Computed values

Calculations on SiH3CH3* → SiH2CH3* + H* on the Si-terminated Mo3Si(110) surface with 7.4 CH3/nm² preadsorbed (1.35 nm² cell) with harmonic transition-state theory on optB88-vdW//rev-vdW-DF2 (remark: the same calculation in rev-vdW-DF2 missed its lab check on clean surfaces' barriers; the layer has a lower arrangement that the search missed; the layer rearranges into a higher form than its reference, and a lower one may exist; any barrier to entering the layer is left out) yield a log10 of the reactive sticking probability at 300 °C, assuming no blocking by the layer of -5.3.

With r2SCAN, we obtain for interstitial O near the interface of monoclinic HfO2(001) on amorphous SiO2 (5.4 Å into the amorphous SiO2 from interface 2, bonded to 2 Si at charge 0, bonded to 2 Si at charge -2) (remark: one site in one model; a metastable level in HSE06; the defect moves or rebonds away from this site; not converged with the cell's size; the same calculation in HSE06 missed its lab check) a (-1/-2) charge transition level above the VBM of monoclinic HfO2 of 1.08 eV.

Calculations on B on C's site next to Mg on Si's site in 4H-SiC in P63mc (on the hexagonal site of C and the hexagonal site of Si, net spin 0 μB at charge +3 and 1 μB at charge +2, in a metastable form at charge +2) with HISS (remark: it has rearranged away from the named sites; the same atoms are lower as another defect; one charge is never the lowest (negative U); such values missed their lab check) yield a vertical transition energy for radiative electron capture, initial charge state +3 of 1.55 eV, a vertical absorption energy for exciting an electron from the defect at charge +2 to the conduction band of 2.66 eV, a vertical emission energy for recombination of a valence band hole with the defect in charge state +2 of 1.02 eV and a vertical optical ionization energy, hole to the valence band, initial charge state +3 of 2.13 eV.

With transition-state theory on r2SCAN+rVV10, we obtain for an isolated tantalum adatom on the (110) surface of molybdenum subjected to 3% tensile biaxial strain (remark: not checked against measurements) a single-path hopping rate in the most favorable direction at 25 °C of 240 s⁻¹, a single-path hopping rate in the most favorable direction at 100 °C of 22000 s⁻¹, a single-path hopping rate in the most favorable direction at 250 °C of 3.8e+06 s⁻¹ and a single-path hopping rate in the most favorable direction at 400 °C of 6.5e+07 s⁻¹.

Calculations on Ti_In-C_O in bixbyite In2O3 (charge +2, C1 symmetry, local vibrational mode: the highest of 2, mainly a stretch of O-C) with PBEsol at r2SCAN's lattice (remark: its lab check passed, but had no case like this) yield a harmonic vibrational wavenumber of 1059 cm⁻¹.

Calculations on the reaction Pt(CH3)2(CO)2* → Pt(CH3)(CO)2* + CH3* on Si-terminated PtSi(011) (axes b < a < c) precovered with 15.8 Si per nm² (1.58 nm² cell) with rev-vdW-DF2 (remark: this method missed its lab check on clean surfaces' barriers; the surface itself rearranges; the barrier may be too high, as the path starts above the reactants' lowest state; the search may have missed a lower arrangement of the layer) yield a transition-state energy relative to the adsorbed reactant of 0.63 eV.

Calculations on the reaction O-H* + O-Al(OH)2* → (O)2Al(OH)* + H2O (condensation; following O-H* + AlMe3 → O-AlMe2* + CH4 and then O-AlMe2* + H2O → O-AlMe(OH)* + CH4 and then O-AlMe(OH)* + H2O → O-Al(OH)2* + CH4; the grafted Al is bonded to one O and one OH of the surface) on hydroxylated α-Al2O3(0001), with 15.3 bridging OH per nm² (1.37 nm² cell) with r2SCAN+rVV10 yield a saddle-point distance R(H···O) of the bond formed in the reaction of 1.19 angstrom, a saddle-point distance R(Al···O) of the bond formed in the reaction of 1.92 angstrom, a saddle-point distance R(O···H) of the bond broken in the reaction of 1.24 angstrom, a saddle-point distance R(Al···O) of the bond broken in the reaction of 1.93 angstrom and a saddle-point imaginary-mode frequency (lower bound) of 831 cm⁻¹.

Calculations on Au_Zn in wurtzite ZnO in P63mc, No. 186 (in its lowest form at each charge) with r2SCAN (remark: not checked against measurements) yield a charge-state +1 relaxation volume, Fermi level pinned to the valence band edge of 12.3 Å³, a relaxation volume of the defect with charge +1, electron chemical potential at the CBM of 13.9 Å³, a strain derivative of the defect formation energy, dE_f/dε, for biaxial tension in the (001) plane, q = +1, E_F at the VBM of -236 meV/%, a dE_f/dε for uniaxial stress ∥ [100] (ε > 0 in tension, q = +1, E_F = E_VBM, min. over orientations) of -112 meV/% and an upper limit over orientations of the formation energy vs. tensile strain slope, uniaxial stress along [100], charge +1, Fermi energy at the valence band edge of -37 meV/%.

Calculations on the gas-phase abstraction MoOCl3 + SiCl3 → MoOCl2 + SiCl4 with transition-state theory with Eckart tunneling on ωB97M-V//ωB97X-D3(BJ) (remark: not checked against measurements; overstated, as the saddle lies below the reactants) yield a log10 k at 100 °C (high-pressure limit, k in cm³ molecule⁻¹ s⁻¹) of -9.9, a log10 k at 200 °C (high-pressure limit, k in cm³ molecule⁻¹ s⁻¹) of -11.0, a log10 k at 300 °C (high-pressure limit, k in cm³ molecule⁻¹ s⁻¹) of -11.9 and a log10 k at 400 °C (high-pressure limit, k in cm³ molecule⁻¹ s⁻¹) of -12.5.

Calculations on a C atom (bonded to N and 2 C, and to Pd of the surface) of intact adsorbed aniline on bare Pd(111) (coverage 0.95 per nm²) with RPBE ΔSCF on r2SCAN+rVV10 geometries (remark: its lab check passed, but had no case like this) yield a C 1s binding energy (referenced to the Fermi level, calibrated to one measured line) of 285.51 eV.

Calculations on a vertical stack of monolayer MoS2 (top) and polar monolayer CuInP2S6 (bottom) (2×2 on 1×1 cells, the polar layer strained to fit, the polar layer's dipole towards MoS2, which lies on its side with the Cu) with optB86b-vdW (remark: not checked against measurements; this method probably binds layers somewhat too strongly) yield an interlayer binding energy of 21.00 meV/Å^2.

With r2SCAN, we obtain for an O atom (bonded to 2 Ga and 2 Zn at 1.84 to 2.09 Å) in amorphous In-Ga-Zn-O (In:Ga:Zn = 1:2:1) (defect-free, quenched sample 5) (remark: such values missed their lab check; a learned potential made the glass) a ¹⁷O C_Q of -2.61 MHz and an EFG asymmetry parameter η of 0.56.

Calculations on (Zn, Sn)-codoped w-AlN with Zn on 4.17% and Sn on 4.17% of cation sites (stress-free, one quasi-random Al44Zn2Sn2N48 cell, uniform polarization reversal through the layered hexagonal structure) with r2SCAN+rVV10 yield a mean distance moved by the anions relative to the cations of 1.191 angstrom and an effective charge per anion over the polarisation reversal path of -2.97 e.

Calculations on Zn on Al's site near the interface of amorphous Al2O3 on amorphous InGaZn4O7 (1.9 Å into the amorphous Al2O3 from interface 2, at a site bonded to 5 O) with TASK (remark: one site in one model; one charge is only metastable; the glass itself may hold the carrier; involves a charge at which the stack's own anions bond to each other; not converged with the cell's size; the same calculation in HSE06 missed its lab check) yield an ε(+1/0) − E_VBM, a-InGaZn4O7 of -0.26 eV and an ε(+1/-1) − E_VBM, a-InGaZn4O7 of -0.25 eV.

Calculations on a shorted capacitor of polar (Pca21) Hf0.5Zr0.5O2 (001) between Ti-ended TiB2(0001) electrodes (8 cation planes thick, ordered alloy, AlB2-type TiB2 strained to fit the film, abrupt single-domain model, polarization counted from cubic fluorite, polarized from bottom to top, with one O moved from the film's outermost layer into the electrode at the top interface, one per 79 Å², neutral cell) with PBEsol with a finer k-mesh on r2SCAN+rVV10 geometries (remark: the same calculation in r2SCAN+rVV10 missed its lab check; includes a change in the film far from the defect) yield an energy to transfer that O atom into the electrode of 6.29 eV.

With ωB97M-V/SMD//B3LYP-D4 with no outer waters, we obtain for the [Pt(CH3N5)(OH)4(H2O)] species in an aqueous medium (octahedral, singlet, ligand bound by 1 ring N, protonated at ring N; ligand, in any protonation state: 5-aminotetrazolate) an IAO net charge q(Pt) of 1.70 e, an intrinsic atomic orbital charge on the 5-aminotetrazolate ligand of 0.25 e, an IAO group charge averaged over the hydroxide ligands of -0.54 e, a total IAO partial charge of the H₂O ligand of 0.20 e and a partial charge on the most positive H atom from intrinsic atomic orbital analysis of 0.446 e.

Calculations on S_Zn in cubic ZnS (net spin 1 μB at charge +1 and 0 μB at charge 0) with HSE06 (remark: the carrier changes its orbital on the way; such barriers missed their lab check, and real ones can be far lower) yield a Marcus-theory energy barrier to hole capture, initial charge 0 of 0.01 eV.

With HSE06, we obtain for an O vacancy with added 2 H near the interface of SiO2 on Si(001) (model 3) (0.4 Å into the amorphous SiO2 from interface 1) (remark: one site in one model) a total spin magnetic moment (q = +2) of 0.00 μB.

Calculations on aqueous-phase scission of the indium–oxygen bond in In(OH)F(H2O)-OIn(OH)2(H2O) (a molecular model for In2O3) by H2O2 (whose oxygen–oxygen bond stays intact) (3 further explicit waters, etchant at 1 mol/L, a path on which the metal first binds the new group) with PBE0-D3(BJ)/SMD//B3LYP-D4 (remark: this method missed its lab check; includes the metal's uptake of water; the metal may hold too few waters; forms with a further bridge, which can be much lower, were left out) yield a G(reactant complex) − G(separated reactants) at 25 °C of -49.6 kJ mol⁻¹, a ΔG_TS1 relative to the sum of the isolated reactants (In–O bond making, T = 25 °C) of -30.3 kJ mol⁻¹, a Gibbs free energy change from the separated reactants to the bond-intact intermediate bearing a new non-water ligand on the metal center at 25 °C of -49.3 kJ mol⁻¹, a G(TS2) − G(separated reactants) for the In–O bond-breaking step at 25 °C of -13.6 kJ mol⁻¹ and a G(product complex) − G(separated reactants) at 25 °C of -22.5 kJ mol⁻¹.

With harmonic transition-state theory on r2SCAN+rVV10//rev-vdW-DF2, we obtain for the reaction CNH2* → NH2* + C* on Al/Ru-terminated RuAl(110) (remark: the same calculation in rev-vdW-DF2 missed its lab check on barriers; the slab's lower magnetic state isn't used) a log10 k_fwd (s⁻¹) at 200 °C of -0.5, a log10 k_fwd (s⁻¹) at 300 °C of 1.7, a log10 k_fwd (s⁻¹) at 400 °C of 3.4 and a log10 of the reverse rate constant in s⁻¹ at 300 °C, per site at unit coverages of 1.1.

Calculations on W_i in monoclinic HfO2 (net spin 0 μB at charge +6 and 1 μB at charge +5) with DD-r2SCAN (remark: an unsure charge correction; such values missed their lab check) yield a free-to-bound emission linewidth at 0 K (electron capture in charge state +6) of 0.52 eV.

With r2SCAN, we obtain for an O atom (bonded to 2 In and 2 Zn; 3.34 Å from the defect) at an O vacancy with one H 2.2 Å away (charge -1; as H on metal; the missing O was bonded to 2 In and 2 Ga; the metals nearest to the vacant site are In at 1.5 Å, Zn at 1.7 Å, In at 2.3 Å, Ga at 2.8 Å and Ga at 3.7 Å) in amorphous In-Ga-Zn-O (In:Ga:Zn = 4:2:3) (remark: such values missed their lab check; a learned potential made the glass; metals trap two of the electrons, and in HSE06 such forms are almost never as stable as charge +1) a ¹⁷O C_Q of -1.66 MHz and an EFG asymmetry parameter η of 0.76.

With r2SCAN+rVV10, we obtain for the band of the Si-O stretch of OH bonded to Si (mixed with the bend of OH bonded to Si; the lower in wavenumber of 2 such; 2 modes per cell) at the reacting site after the step O-H* + SiMe3(OEt) → O-SiMe2(OEt)* + CH4 on hydroxylated α-cristobalite SiO2(101) (single silanols, 4.9 OH/nm²) (1.6 nm² cell) (remark: such values missed their lab check in r2SCAN+rVV10; the product may have lower forms) an intensity-weighted ⟨ν̃_harm⟩ of 927 cm⁻¹ and a harmonic frequency with H replaced by D of 903 cm⁻¹.

With transition-state theory with Eckart tunneling on PW6B95-D3(BJ)//ωB97X-D3(BJ), we obtain for the addition reaction MoOCl3 + HI → Mo(OH)Cl3I in the gas phase (remark: not checked against measurements; may be far slower at low pressure) a log10 k at 100 °C (high-pressure limit, k in cm³ molecule⁻¹ s⁻¹) of -20.3, a log10 k at 200 °C (high-pressure limit, k in cm³ molecule⁻¹ s⁻¹) of -19.1, a log10 k at 300 °C (high-pressure limit, k in cm³ molecule⁻¹ s⁻¹) of -18.2 and a log10 k at 400 °C (high-pressure limit, k in cm³ molecule⁻¹ s⁻¹) of -17.5.

With transition-state theory on r2SCAN+rVV10 with RPBE's prefactor, we obtain for a single Ga adatom on Co(0001) (remark: this method missed its lab check on barriers) a single-path hopping rate in the most favorable direction at 25 °C of 3.4e+09 s⁻¹, a single-path hopping rate in the most favorable direction at 100 °C of 1.1e+10 s⁻¹ and a single-path hopping rate in the most favorable direction at 250 °C of 4.1e+10 s⁻¹.

With PBEsol ΔSCF on r2SCAN+rVV10 geometries, we obtain for an N atom (bonded to 2 C and Hf, and to La of the surface; one of 3 alike) of intact adsorbed Hf(NMe2)4 on adsorbate-free hexagonal La2O3(0001) (coverage 0.83 per nm²) (remark: its lab check passed, but had no case like this; a little less sure, as it converged slowly) a BE(N 1s) relative to E_vac of the surface prior to adsorption (single-line experimental calibration) of 402.54 eV.

Calculations on the gas-phase ligand exchange ReCl5 + SiH2Cl2 → ReHCl4 + SiHCl3 with PW6B95-D3(BJ)//ωB97X-D3(BJ) (remark: not checked against measurements; strong spin-orbit coupling is left out) yield a heat of reaction ΔH at 298 K of -28.4 kJ mol⁻¹.

Calculations on gaseous WOCl4(SMe2) (name: tetrachloro(dimethyl sulfide)oxotungsten) with G0W0@ωB97X-D3(BJ)//ωB97X-D3(BJ) (remark: not checked against measurements) yield a BE of occupied level 1 (levels counted from the highest, degeneracies grouped) of 10.0 eV, a BE of occupied level 2 (levels counted from the highest, degeneracies grouped) of 10.7 eV, a BE of occupied level 3 (levels counted from the highest, degeneracies grouped) of 11.4 eV, a BE of occupied level 4 (levels counted from the highest, degeneracies grouped) of 11.5 eV, a BE of occupied level 5 (levels counted from the highest, degeneracies grouped) of 11.6 eV and a BE of occupied level 6 (levels counted from the highest, degeneracies grouped) of 11.9 eV.

Calculations on an ordered monolayer of the alkyne C12H5F17 (R-C≡CH → RCC* + ½ H2, R = 1H,1H,2H,2H-perfluorodecyl) on (111) face of bare nickel (3.21 molecules per nm², 1 per cell) with BEEF-vdW on rev-vdW-DF2 geometries (remark: not checked against measurements) yield a per-molecule reaction energy ΔE_r (from the uncoated surface and gaseous reactant, ΔE_r < 0 favorable) of -1.99 eV and a WF of the uncoated surface of 5.28 eV.

With r2SCAN molecular dynamics, we obtain for the recoil ejection of O from the surface of (110) surface of aluminum, initially bare, with 1.1 oxygen atoms added per square nanometer (kick along the outward normal to the O atom, which has 3 O-Al bonds to the surface and is outermost, 0.90 nm² cell at 0 K, one trajectory after a recoil of 9.075 eV) a maximum force opposing ejection of the O atom of 4.34 eV/Å, an upward displacement of the O atom at maximum force of 1.16 angstrom, a polar angle of the outgoing velocity as the O comes free of 42 deg, a parallel kinetic energy E_∥ of O on clearing the surface of 0.36 eV, a kinetic energy E_k of the slab as the oxygen atom comes free of the surface of 0.47 eV and a maximum substrate atom displacement at the moment of O escape of 0.80 angstrom.

Calculations on an O atom (bonded to 4 Zn; 2.62 Å from the defect) at an O vacancy (charge +2; the missing O was bonded to 1 Ga and 3 Zn; nearest metals Ga at 2.1 Å, Zn at 2.3 Å, Zn at 2.4 Å, Zn at 2.5 Å and Zn at 3.2 Å) in a-GaZnO (Ga:Zn = 1:2) with LAK on r2SCAN geometries (remark: such values missed their lab check; a learned potential made the glass) yield a ¹⁷O C_Q of -1.55 MHz.

With r2SCAN+rVV10, we obtain for a top Pb atom (originally bonded to 7 F) carrying 2 Cl (the surface has 2 F fewer) on β-PbF2(111) (1.35 nm² cell) a Bader charge on Pb of 1.52 e, a total Bader charge of the ligands of -1.48 e, an outward atomic displacement of Pb of -0.15 angstrom, a shortest Pb–surface bond length of 2.38 angstrom and a residual coordination number of the Pb atom to the surface of 5.